non-crystalline InGaZnO<sub>4</sub> formed by cooling at 3 kelvin per picosecond, Zn atom (neighbours O at 1.92, 1.93, 2.01 and 2.04 Å; nearest metal Ga at 2.83 Å), no defects, quench #6; r2SCAN meta-GGA (remark: not checked against measurements; a learned potential made the glass); Zn 1s binding energy shift in the initial-state approximation, relative to the Zn mean in the pristine film: -0.22 eV
Al(acac)Cl adsorbed on Al-terminated Ni2Al3(10-11), acac: acetylacetonate; rev-vdW-DF2; shortest Al_ads–Al_surf distance: 2.68 Å; d<sub>min</sub>(C–Al), adsorbate C to surface Al: 2.14 Å; d<sub>min</sub>(O–Al), adsorbate O to surface Al: 1.87 Å; max. C-C bond length (adsorbate): 1.52 Å; longest Al-O bond length in the adsorbate: 1.90 Å; longest C-O bond length in the adsorbate: 1.50 Å
a-Al<sub>2</sub>O<sub>3</sub> with OH coverage of 7.2 nm⁻², Hf atom (bonded to 4 O, and to 2 O of the surface) of intact adsorbed Hf(OtBu)4, adsorbed at a surface density of 0.45 × 10¹⁴ per cm²; r2SCAN ΔSCF on r2SCAN+rVV10 geometries (remark: its lab check passed, but had no case like this; one small patch, and a learned potential made the glass; the surface is metastable, as it has a lower form; partly dissociated, with a bond stretched by over 18%; its calibration, in a metal, may not carry over; a bond of the surface opens; less sure for a transition metal in a compound); Hf 4f7/2 BE (vs. E<sub>vac</sub> of the adsorbate-free surface, one-point calibration to experiment): 21.54 eV
α-cristobalite SiO<sub>2</sub> (101) with silanol number α<sub>OH</sub> = 4.9 nm⁻² (single silanols), Sb atom (in C2H6NSb; bonded to N, and to O of the surface) of the adsorbed product of the step O-Sb(NMe2)2* + H → O-Sb(NMe2)* + HNMe2 (earlier: Sb(NMe2)3 binds at O-H and loses NMe2 as HNMe2), adsorbed at a surface density of 0.61 × 10¹⁴ per cm²; PBEsol ΔSCF on r2SCAN+rVV10 geometries (remark: its lab check passed, but had no case like this; its calibration, in a metal, may not carry over; the product may have lower forms; less sure, as electrons probably drifted into a level that the hole pulls down; about the mean of a spin-split line); Sb 3d5/2 BE (vs. E<sub>vac</sub> of the adsorbate-free surface, one-point calibration to experiment): 535.03 eV
the reaction Al(CH3)2Cl* → Al(CH3)Cl* + CH3* on Al/Sc-terminated Al3Sc(111) precovered with 5.2 I per nm², 1.16 nm² cell; harmonic transition-state theory on rev-vdW-DF2 (remark: this method missed its lab check on clean surfaces' barriers; the layer rearranges into a higher form than its reference, and a lower one may exist; may be too fast, as any rise to the separated fragments isn't counted); lg(k<sub>fwd</sub>/s⁻¹) at 200 °C: 3.7; lg(k<sub>fwd</sub>/s⁻¹) at 300 °C: 5.1; lg(k<sub>fwd</sub>/s⁻¹) at 400 °C: 6.1
m-hafnia, Ca–N defect pair (Ca<sub>Hf</sub>–N<sub>O</sub>), charge +3, at a 3-fold site of O, C1 symmetry, local vibrational mode: the 2nd highest of 2; r2SCAN meta-GGA (remark: its lab check passed, but had no case like this; the structure may be metastable in r2SCAN; may lie within the host's longitudinal optical band); harmonic ¹⁴N → ¹⁵N isotope shift for the defect N atom: -17.1 cm-1
pristine platinum (111) substrate, C atom (in C5MoO5; bonded to O and Mo) of reacted Mo(CO)6 (split into C5MoO5 (on Pt) and CO (on Pt)), adsorbed at a surface density of 0.94 × 10¹⁴ per cm²; RPBE ΔSCF on r2SCAN+rVV10 geometries (remark: its lab check passed, but had no case like this; other products may be lower; a charge-transfer final state, so the main line may lie higher); C 1s core-level binding energy (CLBE, Fermi-level reference, aligned to one measured peak): 285.64 eV
O-precovered Mo(321) (10.8 O per nm²) with adsorbed Mo(C<sub>6</sub>H<sub>6</sub>)<sub>2</sub>, in-plane cell area 1.67 nm²; rev-vdW-DF2 (remark: this method missed its lab check on clean surfaces; includes a transfer of charge that depends on the cell, and is probably overstated; an adsorbed state may be short-lived; it may split as it lands); adsorption energy ΔE<sub>ads</sub> (exothermic negative): -1.48 eV
hexagonal boron nitride, Mg–vacancy defect pair (Mg<sub>B</sub>–V<sub>N</sub>), at the measured lattice, charge +1, spin 1/2, about Cs symmetry, nucleus: B with 3 N at 1.44 to 1.45 Å, 3.78 Å from the atom with the most spin, mean of 2 alike; HSE06 hybrid DFT (remark: in a test radical the isotropic part was over 25% off the all-electron value); A(¹¹B) principal value (smallest in magnitude): 2.60 MHz; principal ¹¹B hyperfine coupling constant with the second-largest absolute value: 2.80 MHz; ¹¹B principal hyperfine component A<sub>zz</sub> (largest in magnitude): 5.08 MHz; core polarisation term of the ¹¹B isotropic HFCC: -0.30 MHz
clean C54-TiSi<sub>2</sub>(001) slab, O atom (bonded to C; O-C 1.15 Å; one of 2 alike) of intact adsorbed Mo(CO)6, adsorbed at a surface density of 0.64 × 10¹⁴ per cm²; r2SCAN ΔSCF on r2SCAN+rVV10 geometries (remark: not checked against measurements; the thin slab distorts; the surface is metastable, as it has a lower form; at best metastable, as a reacted form is lower); initial-state part of the O 1s shift (relative to O bonded to C in gaseous hexacarbonylmolybdenum, after adding the adsorbate-free surface's work function): -1.19 eV
niobium (Im-3m, #229), interstitial Cl (Cl<sub>i</sub>), most stable position, Cl coordination: 6 Nb; r2SCAN meta-GGA; minimum Cl-Nb distance: 2.28 Å; d(Cl–nearest ideal Nb site): 1.66 Å
rock-salt magnesium oxide, Fe substituting for Mg (Fe<sub>Mg</sub>), charge +1, spin 5/2, about Oh symmetry, nucleus: O with 1 Fe at 2.05 Å and 5 Mg at 2.12 to 2.18 Å, 2.05 Å from the atom with the most spin, mean of 6 alike; HSE06 hybrid DFT; smallest-magnitude principal value of the ¹⁷O hyperfine tensor: -7.49 MHz; intermediate-magnitude principal value of the ¹⁷O hyperfine tensor: -7.49 MHz; ¹⁷O A-tensor eigenvalue of largest magnitude: -15.2 MHz; A<sub>iso</sub>^core(¹⁷O): 3.10 MHz